Simulation summary

near-interface H interstitial in nitrided SiO2/4H-SiC on the polar faces, 0.3 Å inside amorphous SiO2 from interface 2 between nitrided SiO2 and the (000-1) C face of 4H-SiC, coordinated by 1 N (q = +1) or 1 C (q = -1) by hybrid DFT (HSE06) (remark: one site in one model; includes a wider rearrangement of the stack; its rebonding leaves an atom further out short of a bond; this method missed its lab check) -> effective correlation energy U (charge 0) -0.19 eV
amorphous ternary oxide containing indium and zinc in a mole ratio of 1 to 1, O atom (of a hydroxyl; neighbours Zn at 1.93 Å (which has 4 O), Zn at 1.94 Å (4 O); H at 0.980 Å; 0.98 Å from the defect) at interstitial H (charge -1; as a hydroxyl; nearest metals Zn at 2.5 Å, Zn at 2.6 Å, Zn at 2.7 Å, In at 2.9 Å and Zn at 3.2 Å) by HSE06 on r2SCAN geometries (remark: such values missed their lab check; a learned potential made the glass; it may ionize in a larger cell; metals trap two of the electrons, and in HSE06 such forms are almost never as stable as charge +1; the sign means little, as η is near 1) -> quadrupole coupling C_Q of ¹⁷O 6.43 MHz, field-gradient asymmetry η 0.84
hydrogen-assisted abstraction MoOCl4* + H* → MoOCl3* + HCl* on Mo(321) precovered with 10.8 H per nm², cell cross-section 1.11 nm^2 by rev-vdW-DF2 (remark: this method missed its lab check on clean surfaces' barriers; it may split as it lands; close to its periodic image, so may depend on the cell's size; the path's real top is probably higher; only an estimate, as no saddle converged; further bonds break past the saddle) -> activation barrier from the separately adsorbed reactants 0.97 eV
aqueous-phase scission of the tungsten–oxygen bond in WO2(OH)-OWO2OH (a molecular model for WO3) by the OH⁻ ion, hydrolytic pathway, 1 M etchant, 3 added explicit waters by LC-ωPBE-D3(BJ)/SMD//B3LYP-D4 (remark: this method missed its lab check; the change with temperature is unreliable; the vibrations don't confirm a saddle; the metal has fewer neighbors than in many solids, so may react far more easily than its film; the metal may hold too few waters; ωB97M-V's barriers on metals are below measured ones; forms with a further bridge, which can be much lower, were left out) -> log10 of the Eyring rate per bond in s⁻¹ (80 °C, 1 mol/L of etchant) 7.4
baddeleyite (O2Zr), complex of a substitutional titanium impurity at the zirconium site and a substitutional nitrogen impurity at the oxygen site, charge +2, spin 1/2, on the O site with 3 Zr at a mean 2.09 Å, about C1 symmetry, nucleus: O with 3 Zr at 2.05 to 2.14 Å, 2.83 Å from the atom with the most spin by r2SCAN on HSE06 geometries -> quadrupole coupling eQVzz/h of ¹⁷O -0.72 MHz, net spin on the atom (in its Voronoi cell) 0.017 electrons
ZnTe in F-43m, Cl on Te's site next to P on Te's site, charge 0, Cs symmetry, local vibrational mode: the 7th highest of 9, mostly of atoms other than the defect's P and Cl, in a phonon gap by DFT (r2SCAN) (remark: its lab check passed, but had no case like this) -> harmonic wavenumber 148 cm-1
BP in F-43m, #216, brittle cleavage parallel to the (111) crystallographic plane, cleavage between adjacent B and P planes spaced 1.96 Å apart by DFT (r2SCAN) (remark: not checked against measurements) -> peak traction (in rigid separation) 39.4 GPa, opening at the peak traction 0.53 Å
single Rh adatom at an Sn-substituted A-type step of Rh(111), with every second edge atom replaced by Sn by transition-state theory on RPBE with PBEsol's prefactor (remark: the same calculation in r2SCAN+rVV10 missed its lab check on barriers; the added element's arrangement is assumed; the prefactor is assumed, and may be tenfold off) -> rate per path of descending the step by exchange (25 °C) 4e+09 s⁻¹, rate per path of descending the step by exchange (100 °C) 1.6e+10 s⁻¹, rate per path of descending the step by exchange (250 °C) 7.9e+10 s⁻¹, rate per path of descending the step by exchange (400 °C) 1.9e+11 s⁻¹
hydroxylated h-La2O3(0001) with 10.0 OH/nm², reaction O-H* + AlMe3 → O-AlMe2* + CH4 (first ligand exchange), periodic surface cell, 1.20 nm² by ωB97M-V//r2SCAN+rVV10 (remark: r2SCAN+rVV10 missed its lab check on barriers) -> activation barrier (from the adsorbed state) 0.78 eV, transition-state energy (relative to the separated reactants) -1.52 eV
monoclinic P21/c ZrO2 co-doped with Al (6.25%) and W (3.12%) on the cation sublattice, zero pressure, one Zr29Al2WO64 SQS by DFT-PBEsol (remark: not checked against measurements) -> energy relative to the polar Pca21 phase -46.5 meV per formula unit
zircon-type HfO4Si, complex of a substitutional yttrium impurity at the hafnium site and a substitutional fluorine impurity at the oxygen site, charge 0, atom: O with 1 Si at 1.61 Å, 1 Hf at 2.18 Å and 1 Y at 2.21 Å, 2.2 Å from the defect by DFT (r2SCAN) -> Bader charge of O (ground state) -1.51 e, change in the Bader charge of O (from the perfect crystal) -0.03 e
zinc and tungsten co-doped GaN, hexagonal BN-like polymorph with planarity enforced, 12.5% and 4.17% of cation sites respectively, zero pressure, one Ga40Zn6W2N48 SQS by r2SCAN+rVV10 (remark: not checked against measurements) -> lattice constant a 3.316 Å, lattice constant c 4.729 Å
gaseous YCp2Br, name: bromobis(cyclopentadienyl)yttrium by binary-encounter-Bethe (BEB) theory on G0W0 levels//ωB97X-D3(BJ) (remark: not checked against measurements) -> peak total electron-impact ionization cross section 33.1 Å², electron energy at the peak of the ionization cross section 68 eV
initially bare diamond(100), with symmetric dimers (2×1), after adsorbing 7.9 HCl per nm², 1.01 nm^2 surface supercell by r2SCAN+rVV10 (remark: r2SCAN+rVV10's magnetism here may be an artefact; this method missed its lab check on level shifts) -> highest occupied level of the slab's upper half (relative to vacuum) -6.58 eV, lowest unoccupied level of the slab's upper half (relative to vacuum) -1.57 eV
the reaction HCOOH* → HCOO* + H* on Ru(10-15) precovered with 1.2 dmpd per nm², 1.69 nm² cell, dmpd: 2,4-dimethylpentadienyl by RPBE//rev-vdW-DF2 -> activation barrier from the adsorbed reactant 0.21 eV, reverse activation barrier from the separately adsorbed products 1.59 eV
H interstitial in amorphous In-Si-O (In:Si = 14:1), model 2 (152 atoms/cell), Fermi level at EC, reservoir ½H2 by HSE06 (relaxed in HSE06) (remark: a learned potential made the glass; the activation energy is too high, to judge by measurements on In-Ga-Zn oxides) -> lowest formation energy plus long-range migration barrier (charge +1) -0.16 eV
Al(acac)I2 adsorbed on Al/Cu-terminated θ-CuAl2(101), acac: acetylacetonate by optB88-vdW//rev-vdW-DF2 (remark: the same calculation in rev-vdW-DF2 missed its lab check on binding energies; some starts fell apart, so it may be short-lived) -> harmonic free energy of adsorption at 10 Pa (200 °C) 0.26 eV, harmonic free energy of adsorption at 10 Pa (300 °C) 0.58 eV, harmonic free energy of adsorption at 10 Pa (400 °C) 0.91 eV
bixbyite In2O3 in Ia-3, #206, complex of fluorine at an interstitial site and a substitutional zirconium impurity at the indium site, charge +1, spin 1/2, on the In site with 6 O at a mean 2.19 Å, about C1 symmetry, nucleus: In with 6 O at 2.11 to 2.33 Å, 2.33 Å from the atom with the most spin by hybrid DFT (HSE06) (remark: a lower, rearranged state exists; the isotropic part lacks core polarization) -> isotropic ¹¹⁵In hyperfine coupling a -38.6 MHz, axial ¹¹⁵In hyperfine coupling b (A∥ = a + 2b) -1.33 MHz
HfZrO4 in Pc, S on O's site, on the O site with 2 Hf + 1 Zr neighbours at a mean 2.11 Å, net spin 0 μB at charge +4 and 1 μB at charge +3, in a metastable form at charge +4 by HISS (remark: it has rearranged away from the named sites; one charge is never the lowest (negative U); the host also self-traps holes; such values missed their lab check) -> vertical photoionization energy (hole release from charge +4) 4.40 eV
Si-N bond breaking by acid hydrolysis (H3O⁺ in water, Si3N4 cluster model Si(OH)3-NHSiH3), etchant at 1 mol/L, no additional explicit waters, associative path by ωB97M-V/SMD//B3LYP-D4 (remark: this method missed its lab check; no saddle was found, so a constrained structure stands in for it; with so few waters the separated reactants lie too high, so the etchant seems too reactive) -> electronic energy of the first transition state relative to the separated reactants (Si-O forms) -68.6 kJ/mol
OH⁻-induced splitting of the Mo–N bond in the oxidized molybdenum nitride surface model MoO2(OH)-NHMoO2OH under aqueous conditions, hydrolytic pathway, 1 M etchant, 3 added explicit waters by ωB97M-V/SMD//B3LYP-D4 (remark: this method missed its lab check; includes the metal's uptake of water; the metal may hold too few waters; forms with a further bridge, which can be much lower, were left out) -> Gibbs energy of the reactant complex relative to the separated reactants (25 °C) -81.3 kJ/mol, Gibbs energy of the transition state relative to the separated reactants (Mo-N breaks, 25 °C) -78.1 kJ/mol, Gibbs energy of the product complex relative to the separated reactants (25 °C) -149.3 kJ/mol
monoclinic HfO2 in P2_1/c, #14, complex of a substitutional tungsten impurity at the hafnium site and a substitutional lanthanum impurity at the hafnium site, charge -2, spin 3/2, about C1 symmetry, nucleus: O with 1 Hf at 2.02 Å, 1 W at 2.03 Å and 1 La at 2.24 Å, 2.03 Å from the atom with the most spin by hybrid DFT (HSE06) -> net p spin on the atom (in its PAW sphere) 0.026 electrons
α-Al2O3 in R-3c, #167, complex of a substitutional magnesium impurity at the aluminum site and a substitutional gallium impurity at the aluminum site, charge +2, spin 3/2, about C1 symmetry, nucleus: O with 3 Al at 1.90 to 1.99 Å, 2.69 Å from the atom with the most spin, the lower in isotropic coupling's size of 2 such by r2SCAN on HSE06 geometries (remark: in a test radical the isotropic part was over 25% off the all-electron value) -> isotropic ¹⁷O hyperfine coupling a -31.6 MHz, axial ¹⁷O hyperfine coupling b (A∥ = a + 2b) -36.6 MHz
monoclinic Ga2O3, complex of an oxygen vacancy defect and a substitutional carbon impurity at the oxygen site, 4-fold Ga-coordinated O site (mean distance 2.01 Å) and 3-fold Ga-coordinated O site (mean distance 1.87 Å), total magnetic moment 0 μB for q = +2 and 1 μB for q = +1, metastable configuration for q = +1 by DFT (r2SCAN) (remark: one charge is never the lowest (negative U); this method missed its lab check) -> transition level above valence band (+2/+1) 2.46 eV, transition level below conduction band (+2/+1) 0.56 eV
V_O–2H complex near the a-Al2O3/β-Ga2O3(-201) interface, within non-crystalline Al2O3, 3.1 Å from interface no. 1 by TASK (remark: one site in one model; shallow levels aren't counted; the passivant doesn't stay bonded at the defect; its depth differs with its charge) -> stable charge with the Fermi level at the VBM of β-Ga2O3 4 e, stable charge with the Fermi level at the CBM of β-Ga2O3 2 e
SiH3Cl* → SiH3* + Cl* on tetragonal MoSi2(112), Si-terminated, 2.4 (CH3)3CN nm⁻² precoverage, cell cross-section 1.65 nm^2 by r2SCAN+rVV10//rev-vdW-DF2 (remark: the same calculation in rev-vdW-DF2 missed its lab check on clean surfaces' barriers; the barrier may be too low, as DFT didn't follow the whole path) -> activation barrier from the adsorbed reactant 1.33 eV, reverse activation barrier from the separately adsorbed products 2.30 eV, energy of the transition state relative to the gas-phase reactant 0.98 eV
gaseous SeH(OEt), name: ethoxohydridoselenium by binary-encounter-Bethe (BEB) theory on G0W0 levels//ωB97X-D3(BJ) (remark: not checked against measurements) -> electron-impact ionization rate coefficient (Maxwellian electrons, kT = 2 eV) 3.7e-16 m³/s, electron-impact ionization rate coefficient (Maxwellian electrons, kT = 3 eV) 2.8e-15 m³/s, electron-impact ionization rate coefficient (Maxwellian electrons, kT = 5 eV) 1.7e-14 m³/s, electron-impact ionization rate coefficient (Maxwellian electrons, kT = 10 eV) 8.7e-14 m³/s
AlAs4In3 in P-43m, #215, substitutional palladium impurity at the indium site, ordered alloy by DD-RSH-CAM -> lowest stable charge -1 e
Br-doped SnO2 (P42/mnm, 1.04% of O sites substituted, 5.7×10²⁰ cm⁻³), host at its undoped r2SCAN lattice constants, regularly spaced neutral dopants with local mm2 symmetry, without spin-orbit effects by TASK on r2SCAN geometries (remark: the same calculation in HSE06 missed its lab check; another form is close in energy, and other methods may prefer it) -> theoretical change in the band gap on doping (between the host-like band edges) -0.034 eV
a-InGaZnO (In:Ga:Zn = 2:1:3), O atom (bonded to 1 In, 1 Ga and 2 Zn; 2.72 Å from the defect) at an O vacancy (charge 0; the missing O was bonded to 2 In, 1 Ga and 1 Zn; nearest metals In at 2.3 Å, In at 2.4 Å, Zn at 2.5 Å, Ga at 3.0 Å and Zn at 3.2 Å) by DFT (r2SCAN) (remark: not checked against measurements; a learned potential made the glass; with the core hole its sign may differ) -> initial-state O 1s binding-energy shift (relative to its element's mean in the defect-free film) 0.40 eV, initial-state O 1s binding-energy shift (relative to the same atom without the defect) 0.28 eV
GaF3(01-12) at its sixfold site, top Ga atom (originally bonded to 6 F) carrying 3 NMe2 (the surface has 3 F fewer), 2.01 nm² cell by r2SCAN+rVV10 (remark: a state may be metastable) -> Bader charge of the Ga atom 1.81 e, total Bader charge of the ligands -1.09 e, outward displacement of the Ga atom 2.02 Å, number of the Ga atom's remaining bonds to the surface 0
gaseous Pt(MeCp)(CH3)2(PH2) by ωB97X-D3(BJ) -> dipole moment 2.43 D